Simulation summary

According to PBEsol, a neutral indium-site vacancy in ordered Sr0.5Ca0.5Pd2In [P-6m2] (32-atom cell) has a DOS within ~0.4 eV of E_F of 0.439 states/eV per atom.
At the HSE06 level, CeBaN2(11-20) surface [P6_3/mmc] (5.5 Å film) shows a theoretical direct gap E_g,dir of 0.906 eV.
At the r2SCAN+rVV10 level, Y substituting for Sc (site 1 of 2) in MgSc2GeO6 [R3] (1 in 14) (remark: doubtful: the cell isn't fully relaxed) shows an energy of substitution of 0.3 eV.
At the r2SCAN level, a neutral Ag vacancy in Rb2AgCrCl6 [Fm-3m] (40-atom cell, from the pure elements) shows a formation enthalpy of 1.4 eV.
At the LDA level, CuRuSc4 [P4/mmm] shows a theoretical E_gap of 0.0 eV.
At the r2SCAN level, C substituting for N in HfZrN [P3m1] (1 in 9) shows an energy of substitution of 1.8 eV.
At the vdW-DF2 level, vanadium at the chromium position (site 2 of 2) in AlCr2C [R3m] (1 in 14) (remark: doubtful: it includes the strain energy of another functional's geometry) shows an energy of substitution of -0.7 eV.
At the LDA level, MnCrVSi [F-43m] shows a DOS within ~0.4 eV of E_F of 1.079 states/eV per atom, a spin polarisation in the vicinity of the Fermi level of -5.86 % and a largest single-site spin moment (m_max) of 0.295 μ_B.
At the r2SCAN level, beryllium at the platinum position in Cu3Au-type SnPt3 (4.17% Be) shows a DOS within ~0.4 eV of E_F of 0.306 states/eV per atom.
According to HSE06, V2Mg2O7 [C2/m] has a theoretical direct gap E_g,dir of 4.358 eV.
At the r2SCAN level, molybdenum at the scandium position (site 1 of 2) in Sc2S3 [Fddd] (1 in 16) shows a total spin magnetic moment of the cell of 3 μ_B and a largest single-site spin moment (m_max) of 2.072 μ_B.
According to MACE-MPA-0 (machine-learned potential), Au2Pd3Pt [P4/mmm] has a G_H of 45.73 GPa, a VRH Young's modulus of 125.1 GPa, a C11 of 226.0 GPa, a C12 of 100.1 GPa, a C13 of 144.1 GPa and a C33 of 193.7 GPa.
At the HISS level, the (010) surface of MgTl2Cl4 [C2/m] (9.5 Å film) shows an electron affinity of 2.7 eV.
At the PBEsol level, Cu2Ni2Co [P-3m1] shows an incompressibility of 203 GPa.
According to PBEsol, Ni2Y7Te2 [Imm2] has a mean atomic volume of 25 Å³/atom.
At the HSE06 level, the (010) surface of Ba2Cu2BiS5 [C2/m] (4.0 Å film) (remark: doubtful: it includes the strain energy of another functional's geometry) shows a surface energy σ of 0.4 J m⁻².
According to r2SCAN, AlIn2 [Fddd] has a mean atomic volume of 23 Å³/atom.
At the HSE06 level, a neutral copper-site vacancy in AlCuTi [I4mm] (27-atom cell) shows a DOS within ~0.4 eV of E_F of 0.516 states/eV per atom.
At the HSE06 level, SiN2(110) surface [Pa-3] (4.7 Å film) shows a theoretical E_gap of 1.0 eV.
At the LDA level, ZnPbAsSb [I212121] shows an E_f of 0.1 eV atom⁻¹.
At the PBEsol level, ZnMo2Ti3(101) surface [P4/mmm] (6.0 Å film) shows a surface energy σ of 2.5 J m⁻².
At the r2SCAN+D3(BJ) level, a 2D slab of GeRhTe3 [R-3] (2 layers) shows an ionisation energy of 5.1 eV.
According to LDA, a neutral gallium-site vacancy (site 4 of 7) in ordered Ga0.875Al0.125Te0.125Se0.875 [P3m1] (48-atom cell, from the pure elements) (remark: doubtful: it includes the strain energy of another functional's geometry) has a formation enthalpy of 2.6 eV.
At the PBEsol level, Nb substituting for Al (site 3 of 5) in TiAl3 [I4/mmm] (4.17% Nb) shows a DOS within ~0.4 eV of E_F of 0.441 states/eV per atom.
At the r2SCAN+rVV10 level, CuNiLaSi2(100) surface [P4/nmm] (8.2 Å film) shows a work function φ of 3.9 eV.
According to PBEsol, ZnAu2Mn [Fm-3m] has a mean atomic volume of 15 Å³/atom.
As measured, bulk In0.8Ga0.2P (alloy, F-43m) has a band gap of 1.54 eV (single crystal, 300 K, direct, absorption). At the HSEsol level, ordered In0.8Ga0.2P(100) surface [I-4m2] (4.1 Å film) shows a theoretical E_gap of 2.2 eV.
According to r2SCAN, Cu3Pt(100) surface [I4/mmm] (3.7 Å film) (remark: doubtful) has a DOS within ~0.2 eV of E_F of 0.463 states/eV per atom.
At the LDA level, BiMoO4(010) surface [Pnc2] (5.4 Å film) (remark: doubtful) shows a work function φ of 4.6 eV.
At the r2SCAN level, a neutral gallium-site vacancy (next to 3 P and 1 Sb) in ordered GaP0.5As0.25Sb0.25 [Pm] (32-atom cell, from the pure elements) shows a formation enthalpy of 3.0 eV.
At the HSE06 level, a neutral gold-site vacancy (site 1 of 3) in Sn8Cu5Au3 [P3m1] (48-atom cell) shows a DOS within ~0.4 eV of E_F of 0.302 states/eV per atom.
At the HSEsol level, InZr3N [Cmcm] shows a DOS within ~0.4 eV of E_F of 0.408 states/eV per atom.